First-principles data

[DD-r²SCAN] zinc-blende ZnSe (F-43m), vacancy of Se next to a vacancy of Se, in its lowest form at each charge (remark: not checked against measurements): lowest eigenvalue of the elastic dipole tensor in charge state 0 (positive for lattice expansion) = -12.7 eV, intermediate eigenvalue of the elastic dipole tensor in charge state 0 (positive for lattice expansion) = -9.5 eV, P_1 in the 0 charge state (elastic dipole principal values ordered P_1 ≥ P_2 ≥ P_3, positive for dilatation of the crystal) = -5.9 eV